one indium atom incorporated on the cobalt sublattice of CoAl at 0.2 Å below the Al/Co-terminated (110) face, In relaxes off the site / RPBE on rescaled rev-vdW-DF2 geometries (remark: the same calculation in rev-vdW-DF2 missed its lab check on pure metals) / In_Co defect formation energy with chemical potentials from gas-phase InH$_3$ minus 3/2 H$_2$ for In and the ferromagnetic elemental solid for Co -1.77 eV / seg. energy (ref. like site at depth 4.1 Å, negative favors this site) -3.60 eV